DFT results

| Formula | Space group | Case | Theory | Result |
|---|---|---|---|---|
| Sn₂NpK₃Se₆ | C2/m, #12 | - | r²SCAN+rVV10 | principal EFG component V_zz at the Sn site -0.57 ×10²¹ V/m²; EFG asymmetry (Sn) 0.14 |
| ordered Y₃Mg₀.₅Zn₀.₅ | I4/mmm, #139 | - | r²SCAN | elastic shear modulus 28.8 GPa; modulus of elasticity 70.8 GPa; Poisson's ratio 0.23; crystallographic density D_x 4.42 g cm⁻³; bulk modulus −V(∂P/∂V) 43.5 GPa; Ranganathan–Ostoja-Starzewski anisotropy index 0.99 |
| Rb4TlLa3S8 | R-3m | - | HSE | bandgap calculated with spin–orbit coupling (SOC) 1.17 eV |
| Tl2PbOsO6 | R-3 | - | r²SCAN | average Bader charge of Tl 0.91 e; average Bader charge of Pb 1.47 e; average Bader charge of Os 2.85 e; average Bader charge of O -1.02 e |
| Hf2Ni3PdAl2 | P-4m2 | - | r²SCAN | real part ε_1 of the complex permittivity for 633 nm light 3.3; ε″(633 nm) 9.4 |
| Na₂UP₂O₈ | P3̄, #147 | - | r²SCAN+U | calculated smallest direct gap 2.15 eV; bandgap calculated with spin–orbit coupling (SOC) 1.80 eV |
| ZnPt₆Ta | P4/mmm, #123 | - | r²SCAN | DOS at the Fermi level 0.49 per eV per atom |
| GeRuSe | Pmn2₁, #31 | - | r²SCAN | elastic shear modulus 97.3 GPa; modulus of elasticity 237 GPa; Poisson's ratio 0.22; crystallographic density D_x 8.07 g cm⁻³; bulk modulus −V(∂P/∂V) 137 GPa; Ranganathan–Ostoja-Starzewski anisotropy index 0.38 |
| Pd₂FeTi | P4/mmm, #123 | - | r²SCAN | bulk modulus 172 GPa |
| thallium(I) trithiocarbonate (Tl₂CS₃) | C2/c, #15 | - | r²SCAN+rVV10 | principal EFG component V_zz at the Tl site -10.2 ×10²¹ V/m²; EFG asymmetry (Tl) 0.70; principal EFG component V_zz at the C site 2.53 ×10²¹ V/m²; EFG asymmetry (C) 0.08 |
| Zn₂Rb₄Cs₂O₅ | C2/m, #12 | - | r²SCAN | calculated band-gap energy 2.07 eV |
| AgPt₁₄Sb | Cmmm, #65 | - | r²SCAN | formation energy -0.03 eV atom⁻¹ |
| La2Zn | Cmcm | - | r²SCAN | number of 5d electrons per lanthanum atom in filled states 2.5; mean energy of the filled lanthanum 5d states measured from the Fermi level -1.07 eV; number of 4f electrons per lanthanum atom in filled states 0.1; mean energy of the filled lanthanum 4f states measured from the Fermi level -0.66 eV; number of 3d electrons per zinc atom in filled states 9.9; mean energy of the filled zinc 3d states measured from the Fermi level -7.05 eV |
| Al₄Zn₃CuLa₂ | P4̄m2, #115 | - | r²SCAN | principal EFG component V_zz at the La site 5.18 ×10²¹ V/m²; EFG asymmetry (La) 0.36; magnitude of the La quadrupole coupling constant 25.8 MHz; highest-frequency La NQR line 5.46 MHz; principal EFG component V_zz at the Cu site -2.49 ×10²¹ V/m²; EFG asymmetry (Cu) 0.00 |
| La4IrSn | C2/c | 193Ir Mössbauer spectrum | r²SCAN | isomer shift at Ir nuclei with respect to a metallic Ir absorber 3.09 mm/s |
| YScAl | Cmcm | - | r²SCAN | free-carrier plasma frequency 3.27 eV; rms band velocity at the Fermi level 3.54 ×10⁵ m/s; ρ·λ 16.8 ×10⁻¹⁶ Ω m²; lowest Drude plasma frequency 2.20 eV; largest intraband plasma frequency 3.94 eV; ρλ along the most favorable axis 11.7 ×10⁻¹⁶ Ω m² |